Computed values

When triclinic LiF₂ [#2] is calculated with PBEsol, the cell volume per atom is 11.1 A^3/atom.
We ran PBEsol on tetragonal Y₆Zn₂AlIn₃ [#107] and found that its longitudinal sound speed in the polycrystalline material is 4.397 km s⁻¹, its vt (polycrystal) is 2.480 km s⁻¹ and its Debye temperature from elastic wave velocities is 285.5 K.
We ran WC on tetragonal TiNb₂Cr [#123] and found that its cell volume per atom is 15.7 A^3/atom.
When orthorhombic MgLaAgSiGe [#20] is calculated with r2SCAN+SOC, the electronic density of states near the Fermi level (within about 0.4 eV) is 0.392 states/eV per atom and the ΔH_mix relative to MgLaAgSi₂ (I4̄m2) and MgLaAgGe₂ (I4̄m2) is 2.249 meV per atom.
We ran r²SCAN on MgCdGe2P3As [P1] (+1.5% uniaxial strain along [010]) and found that its lattice constant a is 5.769 Å, its lattice parameter b is 5.921 Å, its c lattice constant is 6.761 Å, its density is 4.064 g/cm3, its nearest-neighbor distance averaged over all atoms is 2.403 Å and its shortest As–neighbor distance in the first coordination shell is 2.430 Å.
We ran HSE06 on Y2PdAg [P4/mmm] (remark: without LO-TO splitting) and found that its highest-frequency Γ mode without LO–TO splitting is 170 cm-1.
We ran PET-OMat-S (machine-learned potential) on tetragonal TiIrRhIn [#119] and found that its ΔEf is -0.61 eV/atom.
We ran r²SCAN on tetragonal Cs₄TlCl₅ [#79] and found that its cell volume per atom is 41.1 A^3/atom.
We ran LDA on tetragonal Nb₂NiSi₂ [#127] and found that its ΔEf is -0.60 eV/atom.
When trigonal Zn₈Se₃Te₅ [#156] is calculated with r²SCAN, the me* is 0.14 m_0.
We ran PET-MAD-S 1.6 (machine-learned potential) on rhombohedral Nb₂W₅ [#166] and found that its elastic stiffness constant C44 is 97.51 GPa, its Poisson's ratio from the Hill-averaged bulk and shear moduli is 0.288, its longitudinal sound speed in the polycrystalline material is 4.542 km s⁻¹, its vt (polycrystal) is 2.478 km s⁻¹ and its Debye temperature from elastic wave velocities is 323.1 K.
When monoclinic PbGe₂Si₅ [#8] is calculated with PET-MAD-S 1.6 (machine-learned potential), the lowest optical phonon frequency at Γ (imaginary shown as negative) is 56.16 cm-1.
When BaSrMgB2S6 [Cm] (+2% biaxial strain in the (100) plane, other dimensions held) is calculated with r2SCANh, the calculated direct gap Eg,dir is 2.773 eV.
When CaCu4As2 [R-3m] is calculated with MACE-MPA-0 (machine-learned potential), the lowest optical phonon frequency at Γ (imaginary shown as negative) is 66.16 cm-1.
When orthorhombic ZrTi₃C₄ [#47] is calculated with optB88-vdW (remark: doubtful: it includes the strain energy of another functional's geometry), the ΔEf is -0.97 eV/atom.
We ran LDA on orthorhombic KRb₃H₄Po₄ [#44] and found that its cell volume per atom is 30.5 A^3/atom.
When Li3TaSe2Te2 [Cmm2] is calculated with r²SCAN (remark: without LO-TO splitting), the highest-frequency Γ mode without LO–TO splitting is 381 cm-1.
We ran GFN1-xTB (tight binding) on rhombohedral In₄Al₃NP₆ [#160] and found that its cell volume per atom is 23.0 A^3/atom.
When orthorhombic VTa₂NbC₄ [#47] is calculated with PBEsol, the Debye temperature from elastic wave velocities is 667.0 K.
When cubic KBaTi₂O₆ [#225] is calculated with HSE06, the calculated band gap is 0.00 eV.
When orthorhombic BaCaBeSb₂ [#36] (+0.8% biaxial strain in the (100) plane) is calculated with PBEsol, the lowest optical phonon frequency at Γ (imaginary shown as negative) is 53.85 cm-1.
We ran HSE06 on tetragonal VO [#129] (+1.5% shear strain between [100] and [001]) and found that its electronic density of states near the Fermi level (within about 0.2 eV) is 0.419 states/eV per atom, its Fermi velocity averaged over the Fermi surface is 4.060 10⁵ m/s, its E_strained − E_unstrained is -5.926 meV per atom and its shearing stress (τ) is -8.111 GPa.
When rhombohedral MgZn₃S₂Se₂ [#160] (-0.5% uniaxial strain along [0001]) is calculated with MACE-MPA-0 (machine-learned potential), the E_strained − E_unstrained is 0.167 meV per atom and the uniaxial stress (tension positive) is -0.469 GPa.
We ran AM05 on monoclinic CaTeO₄ [#13] and found that its harmonic mean of the directional hole effective masses is 2.951 m_0.